[DFT (LDA)] (100)-oriented monoclinic ordered InAs0.5Sb0.5 surface in C2/m, no. 12, 13.5-Å-thick slab (remark: doubtful: it includes the strain energy of another functional's geometry): surface energy = 0.73 J/m²
[r²SCAN+rVV10] tetragonal NiCu4Al5 in P4/mmm, no. 123: volume = 12.6 Å³ per atom
[DFT-r2SCAN] (100)-oriented tetragonal CaCu2Zn2 surface in I4/mmm, no. 139, 6.2-Å-thick slab: work function = 3.65 eV
[DFT (LDA)] rhombohedral Ra2AsI in R-3m, no. 166 (remark: doubtful: it includes the strain energy of another functional's geometry): energy of formation = -1.46 eV per atom
[DFT-PBEsol] monoclinic MgPt2Si2 in C2/m, no. 12: density of states within about 0.2 eV of the Fermi level = 0.275 states/eV per atom
[DFT-PBEsol] tetragonal Nb4Mn5Al in P4/mmm, no. 123, neutral niobium antisite on the aluminum site, 40-atom host supercell: mean outward shift of the defect site's first shell of neighbours = 0.024 Å, largest shift of a host atom = 0.108 Å
[HISS] MnNi3Ga, (110)-oriented film, around 8 Å in thickness, indices relative to the ordered structure's axes, outermost Ni exchanged for Au: density of states within about 0.2 eV of the Fermi level = 0.267 states/eV per atom, spin polarisation near the Fermi level = 13.11 %, largest spin moment on one atom = 4.227 μB
[DFT-HSE06] Pd5CuSn2 in Pbam, neutral Sn-on-Pd antisite (site 2 of 3), 32-atom cell, from the pure elements (remark: doubtful: it includes the strain energy of another functional's geometry): defect formation energy = 1.34 eV